Simulation summary

compound & system & method & remark & result \\
\hline
regular Ga-O bond near the interface of amorphous SiO2 on β-Ga2O3(010) & 1.5 Å into the β-Ga2O3 from interface 1, total charge 0, reaction: Ga-O + H2 → Ga-H + H-O & r2SCAN+rVV10 & one path at one site in one model; not checked against measurements & E$_{IS}$ − E(site⁰) − E(H$_{2}$, gas) 0.79 eV; transition-state energy, E$_{TS}$, with the bare neutral site and H$_{2}$ in the gas phase as the energy zero 2.08 eV; energy change from the isolated neutral site and gaseous H$_{2}$ to the final state 1.37 eV \\
one W atom on free-standing monolayer 1H-MoTe2 with O in place of one Te of the upper face & at the transition state for passing through & r2SCAN+rVV10 & the top is a crossing of two electronic states & z coordinate relative to the sheet's mid-plane -3.03 angstrom; net atomic charge of W from Bader analysis 0.45 e; local magnetic moment on the W atom from Hirshfeld partitioning 3.21 μB; total magnetisation 4 μB; nearest-neighbor W–Te distance 2.54 angstrom; deformation energy, E$_{def}$, of the 2D sheet 1.24 eV \\
gas-phase electron-impact dissociative ionization Sb(CF$_{3}$)$_{3}$ + e⁻ → Sb(CF$_{3}$)$_{2}$⁺ (rearranged) + CF$_{3}$ + 2e⁻ & - & B2GP-PLYP-D3(BJ)//ωB97X-D3(BJ) & not checked against measurements & thermochemical threshold E$_{th}$(0 K) 10.80 eV \\
the gas-phase reaction TaF2Cl3 → TaFCl3 + F & - & a collision-limit estimate on CCSD(T)//PBE0-D3(BJ) & not checked against measurements & upper bound on log10(k∞/s⁻¹) at 200 °C -41.6; upper bound on log10(k∞/s⁻¹) at 300 °C -31.1; upper bound on log10(k∞/s⁻¹) at 400 °C -23.8 \\